orthorhombic GaCo3 (Cmcm) (FM spin arrangement) was studied in GGA-PBEsol, where its N(E) within ~0.2 eV of E_F equals 1.087 states/eV per atom, its spin polarisation near the Fermi level equals -56.50 % and its largest atomic spin magnetic moment equals 1.573 μB. TiTaAl (P63/mmc) was studied in GGA-PBEsol, where its average volume per atom equals 16.3 Å3/atom. Within SevenNet-0 (machine-learned potential), tetragonal NiPt4Co4 (I4/mmm) is found to have a second-order elastic constant C44 of 98.95 GPa, an isotropic Poisson ratio (VRH) of 0.360, a speed of sound (longitudinal, polycrystalline) of 4.566 km/s, a shear sound speed (polycrystalline) of 2.134 km/s and a Debye characteristic temperature from elastic data of 303.4 K. Within r²SCAN, Ti5TaSb2 (P-4m2) is found to have an average volume per atom of 17.8 Å3/atom.